## CrLi2NaO4 (I-42m, tetragonal), external pressure of 7.5 GPa
r²SCAN results
density of states within about 0.2 eV of the Fermi energy: 0.315 states/eV per atom
spin polarization near EF: 100 %
largest local spin magnetic moment μ_spin: 1.000 μB

## Ti5C4N (Immm), +1.5% biaxial strain in the (010) plane
GFN1-xTB (tight binding) results
volume: 10 A^3/atom

## Al2SnGeP4 (Fmm2, orthorhombic)
DFT-LDA results
density of states within about 0.2 eV of the Fermi energy: 0.176 states/eV per atom

## RuCoMn3Ge3 (P6322, hexagonal)
GGA-PBEsol results
magnetic moment: 1.2 Bohr magnetons per atom

## FeCoAl (I4mm)
r²SCAN results
remark: doubtful
elastic stiffness coefficient c44: 124.3 GPa
orbital magnetic moment of the most magnetic element: 0.055 μB
Hill-averaged Poisson ratio: 0.249
polycrystalline longitudinal elastic wave velocity vl: 6.432 km s⁻¹
vt (polycrystal): 3.718 km s⁻¹
Debye characteristic temperature from elastic data: 536.4 K

## NbTaCr2C4 (Cmmm, orthorhombic)
GGA-PBEsol results
calculated band gap: 0.0 eV

## NaS (Cmce, orthorhombic)
HSE results
first-shell S bond distance (max.): 2.116 angstrom

## Y2LaO4 (Cmcm, orthorhombic)
GGA-PBEsol results
remark: doubtful: the average over energy may be far from the value at the Fermi level itself, and can even change the other way
density of states within about 0.4 eV of the Fermi energy: 0.241 states/eV per atom